Simulation summary

Calculations on a (100) slab of TaPt5 (Cmmm) (9.8 Å film) with EV93 yield a near-Fermi-level density of states (DOS, window half-width ≈ 0.2 eV) of 0.776 states/eV per atom.
With DFT (PBEsol), we obtain for the (110) surface of PuIn (P4/mmm) (11.0 Å film) a near-Fermi-level density of states (DOS, window half-width ≈ 0.2 eV) of 3.255 states/eV per atom, a spin polarization around the Fermi energy of 82.37 % and a largest local magnetic moment (spin contribution) of 5.221 μ_B.
Calculations on CaY2As2 (P4/mbm) with vdW-DF-cx yield a near-Fermi-level density of states (DOS, window half-width ≈ 0.2 eV) of 0.294 states/eV per atom.
With r2SCAN meta-GGA, we obtain for a (110) slab of Hf2CrIn (P4/mmm) (11.5 Å film) a near-Fermi-level density of states (DOS, window half-width ≈ 0.2 eV) of 0.587 states/eV per atom, a spin polarization around the Fermi energy of -31.44 % and a largest local magnetic moment (spin contribution) of 3.433 μ_B.
Calculations on a (001) slab of CaRu4Sn6 (I-42m) (9.8 Å film) with r2SCAN+SOC yield a near-Fermi-level density of states (DOS, window half-width ≈ 0.2 eV) of 0.723 states/eV per atom.
Calculations on a (100) slab of BaAg2BiAs (P4/nmm) (9.4 Å film) with HSE06 hybrid DFT yield a near-Fermi-level density of states (DOS, window half-width ≈ 0.2 eV) of 0.259 states/eV per atom.
Calculations on a (100) film of HfRhPtIn (about 8 Å thick, with Tl for the outermost In) with HSE06 hybrid DFT yield a near-Fermi-level density of states (DOS, window half-width ≈ 0.2 eV) of 0.496 states/eV per atom.
Calculations on the (100) surface of HfPtNiZn (I-4m2) (9.9 Å film) with r2SCAN meta-GGA yield a near-Fermi-level density of states (DOS, window half-width ≈ 0.2 eV) of 0.627 states/eV per atom.
Calculations on a (110) slab of VAu3 (P4/nmm) (6.6 Å film) with DFT (PBEsol) yield a near-Fermi-level density of states (DOS, window half-width ≈ 0.2 eV) of 0.712 states/eV per atom, a spin polarization around the Fermi energy of -13.62 % and a largest local magnetic moment (spin contribution) of 1.209 μ_B.
With OFR2, we obtain for Pt3TeS5 (Cm) a near-Fermi-level density of states (DOS, window half-width ≈ 0.2 eV) of 0.077 states/eV per atom.
Calculations on Ba2CaReO6 (I4/m) with r2SCAN+SOC yield a near-Fermi-level density of states (DOS, window half-width ≈ 0.2 eV) of 0.496 states/eV per atom.
With DFT (PBEsol), we obtain for a (110) slab of MgZrCo (Cmcm) (12.4 Å film) a near-Fermi-level density of states (DOS, window half-width ≈ 0.2 eV) of 0.842 states/eV per atom.
Calculations on a (101) slab of La2Sc4Ge3O2 (I4/mmm) (12.6 Å film) with r2SCAN+rVV10 yield a near-Fermi-level density of states (DOS, window half-width ≈ 0.2 eV) of 0.627 states/eV per atom.
With r2SCAN+SOC, we obtain for a (001) slab of ScPtGe (Pnma) (7.4 Å film) a near-Fermi-level density of states (DOS, window half-width ≈ 0.2 eV) of 0.486 states/eV per atom.
Calculations on a slab cut parallel to the (010) plane of NiAgSe3 (about 12 Å thick (on the ordered crystal's own axes), with Te for the outermost Se) with DFT-LDA yield a near-Fermi-level density of states (DOS, window half-width ≈ 0.2 eV) of 0.657 states/eV per atom.
With DFT (PBEsol), we obtain for a (11-20) slab of Mg2PtAl (P63/mmc) (10.9 Å film) a near-Fermi-level density of states (DOS, window half-width ≈ 0.2 eV) of 0.461 states/eV per atom.
Calculations on LaAg2SnGe (I4mm) with OFR2 yield a near-Fermi-level density of states (DOS, window half-width ≈ 0.2 eV) of 0.252 states/eV per atom.
Calculations on Ba3LaO4 (I4/mmm) with N12 yield a near-Fermi-level density of states (DOS, window half-width ≈ 0.2 eV) of 0.292 states/eV per atom.
With SCAN+rVV10, we obtain for a slab cut parallel to the (001) plane of Pd2Te (about 12 Å thick) a near-Fermi-level density of states (DOS, window half-width ≈ 0.2 eV) of 0.532 states/eV per atom.
Calculations on a (100) slab of VRuAg2 (P4/nmm) (8.8 Å film) with SCAN+rVV10 yield a near-Fermi-level density of states (DOS, window half-width ≈ 0.2 eV) of 0.455 states/eV per atom.
With rev-vdW-DF2, we obtain for a (001) slab of Ba2Ca3Ag2 (C2/m) (8.8 Å film) a near-Fermi-level density of states (DOS, window half-width ≈ 0.2 eV) of 0.762 states/eV per atom.
With DFT (PBEsol), we obtain for the (100) surface of LaCo2P2 (P4/nmm) (6.0 Å film) a near-Fermi-level density of states (DOS, window half-width ≈ 0.2 eV) of 0.775 states/eV per atom and a largest local magnetic moment (spin contribution) of 0.000 μ_B.
With r2SCAN meta-GGA, we obtain for VCr (Cmmm) a near-Fermi-level density of states (DOS, window half-width ≈ 0.2 eV) of 0.900 states/eV per atom and an average Fermi velocity of 4.625 10⁵ m/s.
With r2SCAN+SOC, we obtain for a (010) slab of V3W3Mo2 (Immm) (10.9 Å film) a near-Fermi-level density of states (DOS, window half-width ≈ 0.2 eV) of 0.717 states/eV per atom.
With MS-B86bl, we obtain for CrIr2Rh (Ama2) a near-Fermi-level density of states (DOS, window half-width ≈ 0.2 eV) of 0.782 states/eV per atom, a spin polarization around the Fermi energy of 39.39 % and a largest local magnetic moment (spin contribution) of 1.699 μ_B.
With HSE06 hybrid DFT, we obtain for AgCu9 (Pmmm) a near-Fermi-level density of states (DOS, window half-width ≈ 0.2 eV) of 0.209 states/eV per atom.
Calculations on a (100) slab of AuAg2Sn (I-4m2) (6.5 Å film) with r2SCAN meta-GGA yield a near-Fermi-level density of states (DOS, window half-width ≈ 0.2 eV) of 0.336 states/eV per atom.
With HISS, we obtain for the (110) surface of FeSi2 (P4/mmm) (9.5 Å film) a near-Fermi-level density of states (DOS, window half-width ≈ 0.2 eV) of 0.247 states/eV per atom.
Calculations on CaCu2Al (P63/mmc) with N12 yield a near-Fermi-level density of states (DOS, window half-width ≈ 0.2 eV) of 0.451 states/eV per atom.
With DFT (PBEsol), we obtain for a (010) slab of La3Ni3Ge2 (Cmcm) (10.3 Å film) a near-Fermi-level density of states (DOS, window half-width ≈ 0.2 eV) of 0.784 states/eV per atom.
Calculations on a (101) slab of MnCo5 (P4/mmm) (9.5 Å film) with DFT (PBEsol) (remark: doubtful) yield a near-Fermi-level density of states (DOS, window half-width ≈ 0.2 eV) of 1.321 states/eV per atom, a spin polarization around the Fermi energy of -36.63 % and a largest local magnetic moment (spin contribution) of 1.837 μ_B.
With r2SCAN+SOC, we obtain for CaPb (P4/mmm) a near-Fermi-level density of states (DOS, window half-width ≈ 0.2 eV) of 0.320 states/eV per atom.